Simulation summary

LAK on r²SCAN geometries gives an O atom (bonded to 2 In and 1 Zn; 2.55 Å from the defect) at interstitial H (charge -1; as H on metal; nearest metals Ga at 1.6 Å, In at 2.6 Å, Zn at 2.7 Å, In at 3.4 Å and Ga at 3.6 Å) in amorphous InGaZnO4 of low density (4.75 g/cm³) (remark: such values missed their lab check; a learned potential made the glass; usually not the lowest form at this charge) a nuclear quadrupole coupling constant C_Q of ¹⁷O of 5.38 MHz. LAK on r²SCAN geometries gives an O atom (bonded to 1 In and 2 Zn; 2.73 Å from the defect) at interstitial H (charge -1; as H on metal; nearest metals In at 1.9 Å, In at 2.0 Å, In at 2.7 Å, Zn at 2.9 Å and In at 3.2 Å) in amorphous In-Ga-Zn oxide (In:Ga:Zn = 3:1:1) (remark: such values missed their lab check; a learned potential made the glass; usually not the lowest form at this charge; includes a lasting rearrangement of the glass) a nuclear quadrupole coupling constant C_Q of ¹⁷O of 5.35 MHz.